DFT results

r2SCAN meta-GGA run on B diffusion along the Σ3(111)[1-10] symmetric tilt GB in fcc Cu (remark: this method missed its lab check) finished: energy penalty for substitutional occupancy by B relative to its most stable state there = 0.10 eV, energy difference between interstitial B and the most stable state of B there = 0.00 eV
DFT (PBEsol) run on boundary diffusion of B in hcp Ru along the (11-24)[1-100] symmetric tilt boundary (remark: the same calculation in r2SCAN missed its lab check) finished: energy penalty for substitutional occupancy by B relative to its most stable state there = 1.52 eV, energy difference between interstitial B and the most stable state of B there = 0.00 eV
DFT (PBEsol) run on B diffusion along the Σ3(111)[1-10] symmetric tilt GB in fcc Rh (remark: the same calculation in r2SCAN missed its lab check) finished: energy penalty for substitutional occupancy by B relative to its most stable state there = 1.26 eV, energy difference between interstitial B and the most stable state of B there = 0.00 eV